DFT results

formula & space group & case & theory & remark & result \\
\hline
Al8SbAs7 & F-43m & Ru at the Al position, ordered alloy, 16e site, 3 As + 1 Sb neighbours at a mean 2.49 Å, most favourable growth conditions, Δμ_Ru = -1.22 eV and Δμ_Al = -0.54 eV relative to the elements & r2SCAN with HSE06 band edges & not checked against measurements & formation energy at the VBM for charge state +1 2.46 eV; formation energy at the VBM for charge state 0 3.35 eV; formation energy at the VBM for charge state -1 4.78 eV; formation energy at the VBM for charge state -2 6.91 eV; defect formation energy at mid-gap 3.29 eV \\
β-Si3N4(0001) with 6.0 NH2 and 6.0 NH per nm² & - & band of the bend of NH bonded to two Si (the lower in wavenumber of 2 such; one mode per cell) at the reacting site before the step N-HfCl(NH2)2* + NH3 → N-Hf(NH2)3* + HCl (earlier: HfCl4 binds at N-H and loses Cl as HCl, then NH3 replaces the grafted group's Cl with NH2, releasing HCl (twice)), 1.5 nm² cell & r2SCAN+rVV10 & such values missed their lab check in r2SCAN+rVV10; less sure, as it couples to atoms that were held & harmonic vibrational frequency 715 1/cm; harmonic band position after H → D exchange 524 1/cm \\